PBEsol run on ZrPbO₄ (I-4m2, tetragonal) finished: average electron effective mass = 0.53 m0
PBEsol run on Ba₃SSe₂ (Immm, orthorhombic) (remark: doubtful) finished: average electron effective mass = 0.40 m0
WC run on LiYSe2 (P3m1) finished: average electron effective mass = 0.78 m0
LDA run on ordered Hg₀.₅Zn₀.₅S (Pmn2₁, orthorhombic) finished: average electron effective mass = 0.07 m0